Calculated properties

Compound, Space group, Case, Theory, Remark, E_form [eV atom⁻¹], lab value
K6Si2O7, P21/c, -, r2SCAN+D3(BJ), doubtful: it includes the strain energy of another functional's geometry, -2.42, -
orthorhombic Hf₃NSc, Cmcm, -, DFT (PBE), -, -0.77, -
GaAlP2, R3m, -, PET-OMat-S (machine-learned potential), -, -0.52, -
cubic MgO₈Sc₄Zn, F4̄3m, -, DFT (PBEsol), -, -3.19, -
monoclinic HfNiPt₅Si₈V, Pm, -, r2SCAN meta-GGA, -, -0.54, -
monoclinic Ge₂Ni₃PdPt₂Si, Pm, -, r2SCAN meta-GGA, doubtful: it includes the strain energy of another functional's geometry, -0.44, -
rhombohedral K₂PPb₃, R3̄m, -, DFT (PBE), -, -0.12, -
IrPtGeSi, Pmc21, -, optB86b-vdW, doubtful: it includes the strain energy of another functional's geometry, -0.53, -
Hf2Ti4C3N3, Cm, -, PET-OMat-S (machine-learned potential), -, -1.37, -
orthorhombic IrO₄Rh, Cmmm, -, SevenNet-0 (machine-learned potential), -, -0.80, -
rhombohedral NbSTe, R3m, -, PET-OMAD-S (machine-learned potential), doubtful: it includes the strain energy of another functional's geometry, -0.75, -
Zr2CN, R-3m, -, DFT (PBEsol), -, -1.48, -
orthorhombic As₄Sr₃, Fdd2, -, r2SCAN meta-GGA, -, -1.16, -
NiZnS4, P21/c, -, r2SCAN meta-GGA, -, -0.40, -
trigonal HfSe₆SnZr, P312, "atomically thin sheet, number of layers: 1", DFT (PBE), doubtful: it includes the strain energy of another functional's geometry, -0.96, -
rhombohedral In₂S₃, R3̄c, -, revPBE, doubtful: it includes the strain energy of another functional's geometry, -0.44, In2S3 (I41/amd): formation enthalpy = -85 kcal/mol (298 K)
cubic HgNa₂Sn, F4̄3m, -, PET-MAD-S 1.6 (machine-learned potential), -, -0.26, -
monoclinic InSe, C2/m, -, r2SCAN meta-GGA, doubtful: it includes the strain energy of another functional's geometry, -0.64, "InSe (rhombohedral, R3m): formation enthalpy = -118 kJ/mol (298 K)"
rhombohedral CaMg₃Te₈, R3̄, -, SevenNet-0 (machine-learned potential), -, -0.68, -
orthorhombic AuCu₂Sc₃Si₃, Amm2, -, PET-OMAD-S (machine-learned potential), -, -0.77, -
monoclinic NbO₈ScTaY, P2, -, r2SCAN meta-GGA, -, -3.45, -
antifluorite BBe₂, Fm3̄m, -, r2SCAN+D3(BJ), doubtful: it includes the strain energy of another functional's geometry, 0.07, formation enthalpy = -16.7 kcal/mol (298 K)
monoclinic ordered Sc₀.₂₅Al₀.₇₅N, Cm, -, DFT (PBEsol), -, -1.51, -
orthorhombic ordered Sn₀.₅Ge₀.₅O₂, Cmmm, -, MACE-MPA-0+D3(BJ) (machine-learned potential), -, -1.87, -